First-principles data

| compound | space group | system | method | remark | result |
|---|---|---|---|---|---|
| HfZrO4 | P-4m2 | at 3 GPa | B3LYP | - | calculated Eg (direct) 6.385 eV |
| VO2(R) | - | no spin | PBE | - | electronic DOS in a window of about ±0.4 eV centered on the Fermi energy 0.804 states/eV per atom; energy relative to the solution obtained from ferromagnetic initial spins 84.10 meV per V atom |
| LaYO3 | P3m1, No. 156 | -1.2% biaxial strain in the (11-20) plane | B3LYP | - | calculated Eg (direct) 6.343 eV |
| FeSn2 | Fmmm, No. 69 | - | PW91 | - | magnetization M 0.00 μB/atom |
| Ru7Co | P4/mmm, No. 123 | +1.6% uniaxial strain along [001] | LDA | - | electronic DOS in a window of about ±0.2 eV centered on the Fermi energy 1.123 states/eV per atom |
| MgCoNi2C | P4/mmm, No. 123 | +4.5% shear strain between [100] and [001] | PBE | doubtful: it includes the strain energy of another functional's geometry | total energy per atom referenced to zero strain 5.875 meV per atom |
| MnZnOS | P3m1, No. 156 | -0.75% uniaxial strain along [0001] | PBE | - | mean lateral strain ε_lat 0.205 % |
| MoSSe | P-6m2 | - | HSE06 | - | calculated Eg (direct) 1.405 eV |